Computed values

The band of the Si-H stretch of SiH bonded to three Si (2 modes per cell) at the reacting site before the step SiH3* → SiH* + H2(g) (at two bonded surface atoms (Si-SiH3 and Si-H)) on otherwise H-covered Si(110) (1.3 nm² cell) was studied in GGA-PBEsol (remark: not checked against measurements; rough, from few k-points), where its in-plane IR intensity per cell (x + y) equals 170 km/mol.